First-principles data

According to r2SCAN+rVV10, C₄H₄N₄O (space group P2₁/c, No. 14) has a calculated E_g^dir of 3.29 eV.
At the DFT (r2SCAN) level, Np₂CaRb₃O₉ (space group P3̄m1, No. 164) shows an abs(m_spin) on Np (SOC) of 0.47 μB.